DFT results

crystal, space group, case, theory, remark, result
MnFe4Pt2Ni3, P4mm, -, r²SCAN, -, ΔH_f -0.20 eV per atom
α-vanadium pentoxide, -, "P replacing O (2-fold site), dopant: P, 5%", mBEEF, -, net spin magnetisation per cell 3 μ_B; largest local magnetic moment (spin contribution) 0.727 μ_B
rhombohedral AgNi6S8, "R-3, rhombohedral", "neutral interstitial S, pure-element reservoirs, 30-atom supercell", LDA, doubtful: it includes the strain energy of another functional's geometry, E_form 0.44 eV
rhombohedral silver aluminum selenide(11-20) surface, "R-3m, rhombohedral", film thickness 5.6 Å, r²SCAN, -, surface energy 0.44 J/m²
CdHgZn2Te4, Pm, "Bi substituting for Te (next to 2 Cd, 1 Hg and 1 Zn), 1 in 16", vdW-DF3-opt1, -, calculated energy gap between occupied and unoccupied states 0.000 eV
orthorhombic OsOCl2, "Immm, orthorhombic", "two-dimensional crystal, number of layers: 3", rVV10, doubtful, vacuum work function 5.19 eV
trigonal HgAcO6I, "P312, trigonal", -, r²SCAN, -, length of lattice vector a 5.643 angstrom; unit cell dimension c 5.124 angstrom
tetragonal RhLaNP(100) surface, "P4/nmm, tetragonal", film thickness 3.9 Å, PBEsol+DMFT, -, calculated E_gap 0.00 eV
monoclinic PdBaO3, "C2/m, monoclinic", -, mBJ, doubtful, hole eff. mass (directional harmonic avg.) 3.015 m_e
Mg3ScZn8, P3m1, "neutral Zn vacancy (site 3 of 4), 36-atom cell", LDA, -, electronic density of states near the Fermi level (within about 0.4 eV) 0.373 states/eV per atom
monoclinic Sn2SrBa2Sb4, "C2/m, monoclinic", -, PET-OMat-S (machine-learned potential), -, "shear modulus (VRH average) 7.50 GPa; E_Hill 20.34 GPa; Hill-averaged Poisson ratio 0.356; speed of sound (longitudinal, polycrystalline) 2.472 km/s; transverse wave speed c_T in a polycrystalline solid 1.170 km/s; Debye temperature (elastic) 118.1 K"
tetragonal vanadium monoxide(100) surface, "P4/nmm, tetragonal", film thickness 12.6 Å, WC, -, vacuum work function 3.14 eV
monoclinic ordered Cd0.75Hg0.25Se0.25Te0.75(010) surface, "Cm, monoclinic", film thickness 11.3 Å, HSE, -, CBM depth below vacuum 4.09 eV
rhombohedral Ga5Ba6N, "R-3c, rhombohedral", -, r2SCAN-L, doubtful: it includes the strain energy of another functional's geometry, ΔH_f -0.55 eV per atom
tetragonal NbTlNa2O4, "I-42m, tetragonal", -, GGA-PBEsol, -, ΔH_f -2.00 eV per atom
rhombohedral HfBi2SrO6, "R3, rhombohedral", -, r²SCAN, -, volume per atom 15.6 Å^3/atom